{"compound": "Sn(OH)2F-OSn(OH)3 + H2O2 in water, first intermediate of Sn-O bond cleavage without O-O scission of H2O2 (cluster model of SnO2)", "system": "3 further explicit waters, etchant at 1 mol/L, a path on which the metal first binds the new group; at this point: with the bond whole and a new group other than water on the metal", "method": "ωB97M-V/SMD//B3LYP-D4", "Wiberg bond index of the Sn–O bond to the leaving group": 0.39, "IAO charge on the central Sn atom [e]": 1.99, "leaving-oxygen IAO charge [e]": -0.86}
{"compound": "Sn(OH)-OSnOH cluster model of SnO at the second transition state of tin–oxygen bond scission by HF2⁻ in aqueous medium", "system": "3 further explicit waters, etchant at 1 mol/L, a path on which the metal first binds the new group; at this point: Sn-F forms and Sn-O breaks", "method": "ωB97M-V/SMD//B3LYP-D4", "Wiberg bond index of the Sn–O bond to the leaving group": 0.49, "IAO charge on the central Sn atom [e]": 1.15, "leaving-oxygen IAO charge [e]": -0.89, "WBI of the forming Sn–F bond": 0.08}
{"compound": "the second intermediate in the aqueous cleavage of the Sn-O bond of Sn(OH)-OSnOH (a cluster model of SnO) by H2O2 (keeping its O-O bond)", "system": "3 further explicit waters, etchant at 1 mol/L, a path on which the metal first binds the new group; at this point: with the bond whole and a new group other than water on the metal", "method": "ωB97M-V/SMD//B3LYP-D4", "Wiberg bond index of the Sn–O bond to the leaving group": 0.50, "IAO charge on the central Sn atom [e]": 1.12, "leaving-oxygen IAO charge [e]": -0.87}
{"compound": "the intermediate in the aqueous cleavage of the Sn-O bond of Sn(OH)3-OSn(OH)3 (a cluster model of SnO2) by NH2OH (by its O)", "system": "3 further explicit waters, etchant at 1 mol/L, a path on which the metal first binds the new group; at this point: with the bond whole and a new group other than water on the metal", "method": "ωB97M-V/SMD//B3LYP-D4", "Wiberg bond index of the Sn–O bond to the leaving group": 0.41, "IAO charge on the central Sn atom [e]": 1.94, "leaving-oxygen IAO charge [e]": -0.86}
{"compound": "second intermediate in the aqueous cleavage of the Sn-O bond of SnF3-OSn(OH)3 (a cluster model of SnO2) by H2O2 (keeping its O-O bond)", "system": "3 further explicit waters, etchant at 1 mol/L, a path on which the metal first binds the new group; at this point: with the bond whole and a new group other than water on the metal", "method": "ωB97M-V/SMD//B3LYP-D4", "Wiberg bond index of the Sn–O bond to the leaving group": 0.42, "IAO charge on the central Sn atom [e]": 2.08, "leaving-oxygen IAO charge [e]": -0.85}